crystal  system  method  remark  ¹⁷O quadrupolar coupling constant C_Q [MHz]
amorphous InGaZnO4 (a-InGaZnO4)  O atom (bonded to 1 In, 1 Ga and 2 Zn; 2.84 Å from the defect) at an O vacancy holding one H (charge +1; as H on metal; the missing O was bonded to 1 In and 3 Zn; nearest metals Zn at 1.9 Å, Zn at 2.0 Å, In at 2.0 Å, Zn at 2.8 Å and Zn at 3.3 Å)  LAK on r2SCAN geometries  such values missed their lab check; a learned potential made the glass; includes a lasting rearrangement of the glass  2.21